Formula	System	Functional	Remark	Result
clean W(110) surface	surface W atom (bonded to 10 W, and to O and C of the adsorbate; level with the adsorbate-free surface's top heavy atom; one of 2 alike) beside reacted tricarbonyl(2,3-dimethylbutadiene)ruthenium (split into C8H10O2Ru (on W) and CO (on W)), surface coverage 0.88 nm⁻²	r²SCAN ΔSCF on r²SCAN+rVV10 geometries	its lab check passed, but had no case like this; other products may be lower	E_B(W 4f7/2) (E_F = 0, calibrated to one experimental line) 31.54 eV; W 4f7/2 chemical shift referenced to the substrate's own W 4f7/2 line 0.15 eV; initial-state component of the W 4f7/2 binding energy shift with respect to the substrate line 0.27 eV; relaxation contribution to the W 4f7/2 chemical shift with respect to the substrate peak -0.12 eV
W(110)/m-HfO2(010)/W(110) stack with 5.6 extra O atoms per nm²	W atom (bonded to 1 O at 2.04 Å and 10 W at 2.71 to 3.18 Å; bonded to the added O; 4.4 Å into the electrode from the electrode's outer plane) at interstitial O (3.5 Å into the electrode from the electrode's outer plane) in a stack	r²SCAN ΔSCF	atoms' shifts narrowly missed their lab check; one small model of the interface	E_B(W 4f7/2) relative to E_F, calibrated to one measured peak 31.32 eV; W 4f binding energy shift with respect to the average peak position within the electrode without the defect 0.22 eV
clean Ru(0001) surface	W atom (in F4W; bonded to 4 F, and to Ru of the surface) of the adsorbed product of the step WF5* → WF4* + F* (earlier: WF6 dissociates at its bond to F), surface coverage 0.99 nm⁻²	r²SCAN ΔSCF on r²SCAN+rVV10 geometries	its lab check passed, but had no case like this; its calibration, in a metal, may not carry over; the product may have lower forms; less sure for a transition metal in a compound	E_B(W 4f7/2) (E_F = 0, calibrated to one experimental line) 33.71 eV
W(110)/a-Al2O3/W(110) (+6.2 O/nm²)	W atom (bonded to 1 O at 2.14 Å and 8 W at 2.63 to 3.12 Å; in the electrode's outer plane) in a stack	PBEsol ΔSCF on r²SCAN geometries	atoms' shifts narrowly missed their lab check; one small model of the interface; the stack has a lower, rebuilt form	E_B(W 4f7/2) relative to E_F, calibrated to one measured peak 31.19 eV; W 4f chemical shift from the mean binding energy in the electrode interior 0.03 eV; initial-state ΔBE(W 4f) vs. mean line in the electrode interior 0.15 eV; final-state relaxation contribution to the W 4f binding-energy shift with respect to the average line inside the electrode -0.12 eV